[PBEsol on HSE06 bands+SOC] Al4Sb3As (P-43m), holes: 300 K drift mobility = 430 cm²/(V s), μw (300 K) = 220 cm²/(V s), diffusion coefficient D at 300 K = 11 cm²/s, momentum relaxation time at 300 K = 100 fs, acoustic phonon contribution to resistivity (to the nearest 5%) = 30, conductivity effective mass at 300 K = 0.42 m_0
[r²SCAN+SOC] Hf3Ba4S10 (I4/mmm) (remark: The undoped crystal's own electrons and holes change the coefficient by 10 μV/K or more up to 10¹⁹ per cm³ at 900 K, and the second set's often at heavier doping and lower temperature too. Those values hang on the gap, and on giving electrons and holes the same relaxation time. r2SCAN usually makes a gap too narrow. HSE06 gives these bands a gap of 1.43 eV): S_undoped(600 K) with DOS scattering = -838 uV/K, S_undoped(900 K) with DOS scattering = -566 uV/K
[DFT (r2SCAN)] Mg2CaAsP (P3m1): specific heat cv at 298 K = 0.583 J g⁻¹ K⁻¹
[r²SCAN+SOC] Mo2CuSbO8 (C2/c), holes (remark: The undoped crystal's own electrons and holes change the coefficient by 10 μV/K or more up to 10¹⁹ per cm³ at 600 K and up to 10²⁰ at 900 K, and the second set's often at heavier doping and lower temperature too. Those values, of which some even have their sign reversed, hang on the gap, and on giving electrons and holes the same relaxation time. r2SCAN usually makes a gap too narrow. HSE06 gives these bands a gap of 1.51 eV; The holes are so heavy that they may hop rather than move in bands, which the calculation assumes): absolute Seebeck coefficient S(T = 900 K) at doping level N = 1e+18 cm⁻³ = -379 uV/K, absolute Seebeck coefficient S(T = 900 K) at doping level N = 1e+19 cm⁻³ = -338 uV/K, absolute Seebeck coefficient S(T = 900 K) at doping level N = 1e+20 cm⁻³ = 166 uV/K, absolute Seebeck coefficient S(T = 900 K) at doping level N = 1e+21 cm⁻³ = 215 uV/K
[r²SCAN+SOC] alpha-caesium tin bromide, holes (remark: The undoped crystal's own electrons and holes change the coefficient by 10 μV/K or more up to 10¹⁸ per cm³ at 600 K and up to 10¹⁸ at 900 K, and the second set's often at heavier doping and lower temperature too. Those values hang on the gap, and on giving electrons and holes the same relaxation time. r2SCAN usually makes a gap too narrow. HSE06 gives these bands a gap of 0.34 eV): absolute Seebeck coefficient S(T = 600 K) at doping level N = 1e+18 cm⁻³ = 172 uV/K, absolute Seebeck coefficient S(T = 600 K) at doping level N = 1e+19 cm⁻³ = 88 uV/K
[DFT (r2SCAN)] MgSeO3·2H2O (P21/c): rms vibrational amplitude of magnesium along a single axis at T = 298 K = 0.091 Å, rms vibrational amplitude of hydrogen along a single axis at T = 298 K = 0.168 Å, rms vibrational amplitude of selenium along a single axis at T = 298 K = 0.086 Å, rms vibrational amplitude of oxygen along a single axis at T = 298 K = 0.111 Å
[DFT (r2SCAN)] ZnTm2BaO5 (Pnma): rms displacement of Zn along the a axis at 298 K = 0.073 Å, rms displacement of Zn along the b axis at 298 K = 0.072 Å, u_rms,∥c(Zn, 298 K) = 0.064 Å, rms displacement of O along the a axis at 298 K = 0.079 Å, rms displacement of O along the b axis at 298 K = 0.080 Å, u_rms,∥c(O, 298 K) = 0.082 Å
[DFT (r2SCAN)] FeMg2SrH8 (P-3m1): wavenumber ν̃ of the most intense IR line = 649 cm-1, infrared intensity IIR of the strongest IR-active phonon = 3641 km/mol, total infrared absorption intensity = 10627 km/mol, highest infrared-active longitudinal optical mode frequency = 1862 cm-1